Compound; Symmetry; Functional; Computed energy gap [eV]
TiSi4C5; I-4; HSE06; 2.72